Q: What does r2SCAN give for W deposited on InGaP2 (110)?
A: The specific interface energy γi is 1.56 J m⁻².